{"formula": "BeB2O4", "sg": "I-42d, no. 122", "xc": "HSE06", "theoretical energy band gap [eV]": 9.58}
{"formula": "SnMoO4", "sg": "C2, no. 5", "xc": "HSE06", "theoretical energy band gap [eV]": 3.44}